{"compound": "Lu2PdO4", "space_group": "Cmce", "system": "(311) surface", "method": "r²SCAN", "surface energy [J/m2]": 1.38}